First-principles data

Task: estimate the HSEsol result for ZnSb2 in P41212.
Answer: formation energy -0.07 eV/atom

Task: estimate the r2SCAN result for Ca3Mg6Si5 in P4mm.
Answer: formation energy -0.36 eV/atom

Task: estimate the r2SCAN result for CsAcSiO4 in P2_12_12_1.
Answer: formation energy -3.11 eV/atom

Task: estimate the r²SCAN+rVV10 result for YTa3S6 in P6_322.
Answer: formation energy -1.59 eV/atom

Task: estimate the r²SCAN+rVV10 result for Rb2Se5 in P2_12_12_1.
Answer: formation energy -0.71 eV/atom

Task: estimate the r2SCAN result for TiTa7 in Pm-3.
Answer: formation energy 0.02 eV/atom

Task: estimate the PBEsol result for α-TiO in C2/m.
Answer: formation energy -2.65 eV/atom
Experiment gives TiO (C2/m) a formation enthalpy of -542.7 kJ/mol, or -2.812 eV/atom (monoclinic, 298 K).

Q: What does r²SCAN+rVV10 give for Na2InGaSn4 in P2_1?
A: The formation energy is -0.21 eV/atom.

Q: What does r²SCAN+U give for ZnMnTi2O6 in R32?
A: The formation energy is -2.68 eV/atom.

Task: estimate the r2SCAN result for Ca3Y2Cu5O10 in P4/mmm.
Answer: formation energy -2.17 eV/atom

Task: estimate the r2SCAN result for TiMn20Si7 in R-3.
Answer: formation energy -0.25 eV/atom

Q: What does r²SCAN+rVV10 give for Tl2SnSb3O12 in P312?
A: The formation energy is -1.44 eV/atom.

Task: estimate the r2SCAN result for Li2BeBCN in P-6m2.
Answer: formation energy -0.69 eV/atom

Q: What does r2SCAN give for Mo3C2 in C2/m?
A: The formation energy is -0.04 eV/atom.
As measured, Mo3C2 (phase not stated) has a formation enthalpy of -0.133 eV/atom.

Task: estimate the r2SCAN result for Na2TaNbO4 in P-6m2.
Answer: formation energy -2.47 eV/atom

Q: What does HSE06+D3 give for SbSiSe3 in P-31m?
A: The formation energy is -0.36 eV/atom.

Q: What does r2SCAN give for L12 TaIr3?
A: The formation energy is -0.75 eV/atom.

Q: What does r2SCAN give for ordered CdTe0.5S0.5 in I-42d?
A: The formation energy is -0.67 eV/atom.

Q: What does r2SCAN give for SmNiGe3 in Cmmm?
A: The formation energy is -0.63 eV/atom.

Task: estimate the r2SCAN result for weberite-type La3TaO7.
Answer: formation energy -3.65 eV/atom

Q: What does r2SCAN give for ε1-Cu3Ge in Pmmn?
A: The formation energy is 0.01 eV/atom.

Task: estimate the r2SCAN result for BaInNb2O6 in Fm-3m.
Answer: formation energy -2.67 eV/atom

Q: What does r2SCAN give for rock-salt NbC in Fm-3m?
A: The formation energy is -0.64 eV/atom.
Measurements on it find a formation enthalpy of -138.9 kJ/mol (298 K).

Q: What does r2SCAN give for Sc7Ni2Ga in P4_2/nmc?
A: The formation energy is -0.39 eV/atom.